With DFT (r2SCAN), we obtain for Ga2Au5Nb [Pmc21] (no spin) a shear modulus of 29 GPa and a Young's modulus of 80 GPa.
Calculations on Cd4Au [P-3m1] with DFT (r2SCAN) yield a shear modulus of 14 GPa and a Young's modulus of 39 GPa.